First-principles data

| compound | space group | case | functional | remark | result | experiment |
|---|---|---|---|---|---|---|
| Hf3Ru2Pd | P4/mmm | (101) surface, 12.1 Å film | HSE06 | - | N(E) within ~0.2 eV of EF 0.471 states/eV per atom | - |
| ordered Hf0.75Ti0.25S1.25Se0.75 | - | neutral point defect V_Hf (site 2 of 3) in a sheet, supercell size: 36 atoms | HISS | - | calculated largest energy gap near the Fermi level 1.689 eV; calculated occupied-unoccupied gap 1.689 eV | - |
| PdNiGe | P31m | - | MS1 | - | N(E) within ~0.4 eV of EF 0.304 states/eV per atom | - |
| tetragonal NaAgIn2Te4 | I-42m | - | r²SCAN+rVV10 | - | E_form -0.48 eV atom⁻¹ | - |
| Sr2PtPd3Ga4 | P-4m2 | Si substituting for Ga (site 1 of 3), 1 in 16 | PET-OMAD-S (machine-learned potential) | - | substitution energy E_sub -0.05 eV | - |
| rhombohedral Mn3Sn2 | R-3m | (10-11) surface, 4.5 Å thick layer | PBEsol+SOC | not the ground state; doubtful | net magnetic moment μ 0.77 μ_B/atom | - |
| rhombohedral Ta4Mo3 | R-3m | - | SevenNet-l3i5 (machine-learned potential) | - | C44 47.41 GPa; Poisson's ratio (Voigt–Reuss–Hill average) 0.398; longitudinal wave speed cL in a polycrystal 4.535 km/s; polycrystalline shear wave velocity 1.864 km/s; elastic-constant Debye temperature TD 243.9 K | - |
| tetragonal Fe6CoPt2Ni | P4mm | (110) surface, 7.7 Å thick layer | LDA | - | calculated E_gap 0.00 eV | - |
| tetragonal Ba2Sc2Sb2P | I4/mmm | - | r²SCAN+SOC | - | N(E) within ~0.2 eV of EF 0.828 states/eV per atom | - |
| B2 VRu | Pm-3m | Hf substituting for V, 1 in 16 | r2SCAN | - | substitution energy E_sub -0.51 eV | - |
| orthorhombic Y6In5Ga | Cmmm | (100) surface, 7.8 Å thick layer | LDA | - | electron work function 4.00 eV | - |
| Ir2RhGa6 | P-3m1 | - | r2SCAN | - | lattice parameter a 4.161 Å; c lattice constant 10.10 Å | - |
| Ta3W2Mo | Cmmm | neutral Mo-on-Ta antisite (next to 2 Mo and 6 W), 36-atom cell, from the pure elements | N12 | doubtful: it includes the strain energy of another functional's geometry | E_f 0.02 eV | - |
| orthorhombic Nb2TiVS2O6 | Amm2 | - | MS0 | - | N(E) within ~0.4 eV of EF 0.117 states/eV per atom; spin polarization ratio near the Fermi energy 14.37 %; largest local spin magnetic moment μ_spin 1.832 μ_B | - |
| orthorhombic Nb5Te | Cmmm | (010) surface, 20.6 Å thick layer | HSE06 | doubtful: it includes the strain energy of another functional's geometry | surface energy σ 3.04 J m⁻² | - |
| orthorhombic VW3N4 | Imm2 | - | r2SCAN | - | calculated E_gap 0.00 eV | - |
| half-Heusler ZrPdGe | - | - | HSE06 | - | calculated largest energy gap near the Fermi level 0.884 eV; calculated occupied-unoccupied gap 0.884 eV | - |
| Hf3Zr3B3N2 | Cm | - | PET-OMat-S (machine-learned potential) | - | volume per atom 14.5 Å³ per atom | - |
| delafossite AgInO2 | R-3m | - | LC-ωPBE | - | calculated largest energy gap near the Fermi level 7.099 eV; calculated occupied-unoccupied gap 7.099 eV | band gap 1.92 eV (α, delafossite) |
| hexagonal Ni2SnTe2 | P63/mmc | - | HSE06+D3(BJ) | - | N(E) within ~0.2 eV of EF 0.459 states/eV per atom | - |
| monoclinic KOsOBr4 | C2/m | freestanding sheet, 2-layer slab | rVV10 | - | electron work function 6.47 eV | - |
| tetragonal Cu3AsS4 | I-42m | point defect Co_Cu (site 1 of 2), 1 out of 15 | r2SCAN | - | N(E) within ~0.4 eV of EF 0.316 states/eV per atom | - |
| monoclinic BaCF | C2/m | - | HISS | - | calculated minimum vertical band gap 5.400 eV | - |
| trigonal SrIrRhO6 | P312 | - | MACE-MPA-0 (machine-learned potential) | - | bulk modulus B0 80 GPa | - |
| tetragonal Mg2AgGaSe4 | I-42m | - | PBEsol | - | lowest q = 0 optical phonon frequency ν_opt (minus sign if imaginary) 42.38 1/cm | - |
| TaWMo2S8 | Pm | neutral W-on-Mo antisite (site 2 of 2), 24-atom cell, from the pure elements | rev-vdW-DF2 | doubtful: it includes the strain energy of another functional's geometry | E_f 0.24 eV | - |
| trigonal Ta2TiC3 | P-3m1 | point defect Si_C (site 4 of 4), 1 out of 24 | r²SCAN+SOC | - | substitution energy E_sub 4.15 eV | - |
| CaHg | - | slab cut parallel to the (110) plane, approx. thickness 10 Å, Mg instead of the outermost Hg | PBEsol+D3 | - | N(E) within ~0.2 eV of EF 0.804 states/eV per atom | - |
| tetragonal Ta4Nb5Rh | P4/mmm | (110) surface, 9.2 Å thick layer | HSE06 | - | calculated E_gap 0.00 eV | - |
| monoclinic CrPd2Au6 | C2/m | - | PBEsol | not the ground state | E_form -0.04 eV atom⁻¹ | - |
| tetragonal Ti2MoCu | P4/mmm | (110) surface, 6.7 Å thick layer | r2SCAN | - | N(E) within ~0.2 eV of EF 0.897 states/eV per atom | - |
| monoclinic indium vanadate | C2/m | point defect Pb_In (site 1 of 2), 1 out of 4 | r2SCAN | - | calculated largest energy gap near the Fermi level 1.677 eV; calculated occupied-unoccupied gap 0.331 eV | - |